C14H8Te2 [P21/c] by PBEsol+D3(BJ) -> hole effective mass (harmonic mean over directions) 1.986 m_e
Ba4Si2N4Br2ICl [No. 1] by r²SCAN -> hole effective mass (harmonic mean over directions) 3.175 m_e
KLiZnTe2 [No. 119] by LDA (remark: doubtful) -> hole effective mass (harmonic mean over directions) 0.632 m_e
C18H12N2O2 [No. 5] by rVV10 (remark: doubtful) -> hole effective mass (harmonic mean over directions) 4.301 m_e
GaBN2 [P-4m2] by SCAN+rVV10 -> hole effective mass (harmonic mean over directions) 0.529 m_e
C13H10N4Te5 [No. 5], (010) plane strained biaxially by -0.75% by r²SCAN+D4+SOC -> hole effective mass (harmonic mean over directions) 1.357 m_e
Al5InP2As4 [No. 156], +1% strain applied along the [1-100] axis by GGA-PBEsol -> hole effective mass (harmonic mean over directions) 0.268 m_e, strain-induced change in total energy 0.727 meV atom⁻¹, stress along the uniaxial loading direction (positive for tension) 1.034 GPa
monoclinic arsenic telluride, +2% strain applied along the [001] axis by r²SCAN+D3(BJ) (remark: doubtful) -> hole effective mass (harmonic mean over directions) 0.168 m_e [experimental value: unstrained As2Te3 (C2/m): hole mass = 0.5 m_e]
Cd2GeSiN4 [No. 121], constrained to the Zn2GeSiN4 lattice by r²SCAN (remark: doubtful) -> hole effective mass (harmonic mean over directions) 0.540 m_e
Y4Ag4Se3STe4 [Pm], +1.8% shear strain between [001] and [010] by r²SCAN -> hole effective mass (harmonic mean over directions) 0.740 m_e, strain-induced change in total energy 0.569 meV atom⁻¹, shear stress σ_s 0.372 GPa
Ba3Gd2Se6 [I4/mmm], on the lattice of Ba3Lu2Se6 by GGA-PBEsol -> hole effective mass (harmonic mean over directions) 0.500 m_e, maximum site-projected spin moment 6.773 μ_B
AlZn2SbO6 [R3] by optB88-vdW -> hole effective mass (harmonic mean over directions) 2.967 m_e
nitrogen [No. 15], at a pressure of 2 GPa by rev-vdW-DF2 (remark: doubtful) -> hole effective mass (harmonic mean over directions) 3.691 m_e
SrLaPSe [No. 160] by LAK -> hole effective mass (harmonic mean over directions) 0.805 m_e
C12H8O2S [No. 15], at a pressure of 1 GPa by SCC-DFTB+LJ (tight binding) (remark: doubtful) -> hole effective mass (harmonic mean over directions) 8.977 m_e
SeOI2 [P21/c], at 1 GPa by rev-vdW-DF2 -> hole effective mass (harmonic mean over directions) 1.210 m_e